Calculated properties

r2SCAN gives CrVC$_{2}$ (#166) an E$_{form}$ of -0.21 eV per atom. r2SCAN predicts that Ca$_{9}$Ge$_{2}$S$_{8}$ (#3) has an E$_{form}$ of -2.05 eV per atom. r2SCAN gives RuMo$_{2}$Ti$_{2}$ (#166) an E$_{form}$ of -0.38 eV per atom. r2SCAN gives ordered TiGe$_{1.5}$Si$_{0.5}$ (#5) an E$_{form}$ of -0.41 eV per atom.